YScNi$_{4}$Ga$_{2}$ in No. 187; DFT-r2SCAN; ρ(300 K): 20.2 uOhm cm
TaWSiC$_{3}$ in No. 156; DFT-r2SCAN; D(E) averaged from about 0.2 eV below to about 0.2 eV above E$_{F}$: 0.351 states/eV per atom
Mg2CoAg in P4/mmm; DFT-PBEsol; Debye temperature from elastic wave velocities: 338.8 K
Mg2GeSiAs4 in I-4, on the lattice of Mg2SnSiAs4; DFT-PBEsol (remark: doubtful); mean electronic dielectric constant ε$_{∞}$: 11.92; long-wavelength index of refraction (isotropic average): 3.453